Computed values

When BiRuO4 in No. 1 is calculated with HSE06, the enthalpy of formation is -1.0 eV atom⁻¹. When Rb2ScInF6 in Fm-3m is calculated with r²SCAN, the enthalpy of formation is -3.3 eV atom⁻¹. When Zn7Mo6O24 in No. 2 is calculated with r2SCAN+U, the enthalpy of formation is -1.8 eV atom⁻¹. We ran r²SCAN on NbO(PO4) in No. 2 and found that its enthalpy of formation is -2.7 eV atom⁻¹. When RbFe3Mo2O11 in No. 150 is calculated with r2SCAN+U, the enthalpy of formation is -1.8 eV atom⁻¹. When Co3Ni4 in No. 71 is calculated with r²SCAN, the enthalpy of formation is 0.0 eV atom⁻¹. When CoNiGe in P63/mmc is calculated with r²SCAN, the enthalpy of formation is -0.1 eV atom⁻¹. When Y2MgO4 in No. 11 is calculated with r²SCAN, the enthalpy of formation is -3.5 eV atom⁻¹. Experiment gives NiTe (NiAs type, P63/mmc) a formation enthalpy of -37.6 kJ/mol (298 K). We ran r2SCAN+rVV10 on NiTe in No. 164 and found that its enthalpy of formation is -0.2 eV atom⁻¹. When MnTiTe2 in Pnma is calculated with r2SCAN+rVV10, the enthalpy of formation is -0.7 eV atom⁻¹. We ran r²SCAN on TiPd4Cu3 in No. 229 and found that its enthalpy of formation is -0.3 eV atom⁻¹. We ran r²SCAN on BaV2Sb2 in Pmm2 and found that its enthalpy of formation is -0.6 eV atom⁻¹. We ran r2SCAN+U on Fe3CrMo2O12 in No. 2 and found that its enthalpy of formation is -1.8 eV atom⁻¹. We ran r²SCAN on BaHf5Sn3 in No. 139 and found that its enthalpy of formation is -0.3 eV atom⁻¹. We ran r2SCAN+rVV10 on LuAg3Br6 in No. 150 and found that its enthalpy of formation is -1.1 eV atom⁻¹. When YCoTiI7 in No. 12 is calculated with r2SCAN+U+rVV10, the enthalpy of formation is -1.0 eV atom⁻¹. When orthorhombic ErCoO3 is calculated with r2SCAN+rVV10, the enthalpy of formation is -2.7 eV atom⁻¹. When LaHfO in P21/m is calculated with r²SCAN, the enthalpy of formation is -2.0 eV atom⁻¹. When HgGaAsPo in No. 156 is calculated with r²SCAN, the enthalpy of formation is -0.1 eV atom⁻¹. When Cu2ZrO4 in P2 is calculated with r²SCAN, the enthalpy of formation is -2.0 eV atom⁻¹. When In2SiS5 in No. 14 is calculated with r2SCAN+rVV10, the enthalpy of formation is -0.7 eV atom⁻¹. When Al2IrO5 in No. 15 is calculated with r²SCAN, the enthalpy of formation is -2.4 eV atom⁻¹. When AuInGa2O6 in I4/mcm is calculated with r²SCAN, the enthalpy of formation is -1.3 eV atom⁻¹. When BaMoAgP3 in No. 3 is calculated with r²SCAN, the enthalpy of formation is -0.6 eV atom⁻¹. Experiment gives BeB2 (phase not stated) a formation enthalpy of -15.5 kcal/mol (298 K). We ran r²SCAN on BeB2 in No. 63 and found that its enthalpy of formation is -0.1 eV atom⁻¹. When Tb2Pt3Cr3Te6 in No. 164 is calculated with r²SCAN, the enthalpy of formation is -0.4 eV atom⁻¹. When Sr2Y2CP2 in No. 139 is calculated with r²SCAN, the enthalpy of formation is -1.1 eV atom⁻¹. When Fe2AlSb in P4/mmm is calculated with r2SCAN+rVV10, the enthalpy of formation is 0.2 eV atom⁻¹. We ran r²SCAN on AgPtAuO2 in No. 164 and found that its enthalpy of formation is -0.3 eV atom⁻¹. When MgSi3 in No. 57 is calculated with r²SCAN, the enthalpy of formation is 0.0 eV atom⁻¹. When Ga4Si in No. 13 is calculated with r²SCAN, the enthalpy of formation is 0.0 eV atom⁻¹. When HgBeSe2 in No. 143 is calculated with r2SCAN+rVV10, the enthalpy of formation is -0.5 eV atom⁻¹.